DFT-PBE run on orthorhombic Ir3Pt2CoFe2 (Pmm2) finished: D(E) averaged from about 0.2 eV below to about 0.2 eV above EF = 0.974 states/eV per atom, spin polarization around the Fermi energy = 14.35 %, largest on-site spin moment = 3.012 Bohr magnetons
DFT-PBE run on hexagonal W2NbCN2 (P-6m2) finished: D(E) averaged from about 0.2 eV below to about 0.2 eV above EF = 0.297 states/eV per atom
DFT-PBEsol run on rhombohedral CuAgCo2 (R3m), -1% equibiaxial strain in (0001) finished: D(E) averaged from about 0.2 eV below to about 0.2 eV above EF = 0.574 states/eV per atom, Fermi-surface average of vF = 4.771 10⁵ m/s, spin polarization around the Fermi energy = -47.21 %, largest on-site spin moment = 1.660 Bohr magnetons, strain energy per atom = 3.060 meV per atom, average of the two in-plane principal stresses (tension taken as positive) = -4.016 GPa
WC run on Cu2Ag5In3 (Pm), at 6 GPa finished: D(E) averaged from about 0.2 eV below to about 0.2 eV above EF = 0.295 states/eV per atom
PW91 run on tetragonal Al2Cu (I4/mmm), +1.2% equibiaxial strain in (001) finished: D(E) averaged from about 0.2 eV below to about 0.2 eV above EF = 0.359 states/eV per atom, Fermi-surface average of vF = 11.22 10⁵ m/s
DFT-r2SCAN run on tetragonal Al2RhRu (P4/mmm) finished: D(E) averaged from about 0.2 eV below to about 0.2 eV above EF = 0.344 states/eV per atom, Fermi-surface average of vF = 6.496 10⁵ m/s
DFT-PBEsol run on orthorhombic Al3Ir (Pmm2) finished: D(E) averaged from about 0.2 eV below to about 0.2 eV above EF = 0.240 states/eV per atom, Fermi-surface average of vF = 4.896 10⁵ m/s, polycrystalline shear modulus in the Voigt-Reuss-Hill approximation = 48.54 GPa, E_Hill = 132.0 GPa, Hill-averaged Poisson ratio = 0.360, longitudinal wave velocity of the polycrystalline aggregate = 5.301 km/s
DFT-PBEsol run on orthorhombic ordered TiGa0.5Al0.5 (Pmmm), -2% equibiaxial strain in (001) finished: D(E) averaged from about 0.2 eV below to about 0.2 eV above EF = 0.825 states/eV per atom
rSCAN run on hexagonal Mn2OS (P-6m2), at a pressure of 10 GPa finished: D(E) averaged from about 0.2 eV below to about 0.2 eV above EF = 0.535 states/eV per atom, Fermi-surface average of vF = 2.674 10⁵ m/s, spin polarization around the Fermi energy = -4.81 %, largest on-site spin moment = 2.871 Bohr magnetons
DFT-PBEsol run on rhombohedral WSi4C5 (R3m) finished: D(E) averaged from about 0.2 eV below to about 0.2 eV above EF = 0.174 states/eV per atom
vdW-DF-cx run on hexagonal VTaN2 (P-6m2) (remark: doubtful) finished: D(E) averaged from about 0.2 eV below to about 0.2 eV above EF = 0.083 states/eV per atom
DFT-PBEsol run on orthorhombic Nb2WTaP4 (Amm2) finished: D(E) averaged from about 0.2 eV below to about 0.2 eV above EF = 0.318 states/eV per atom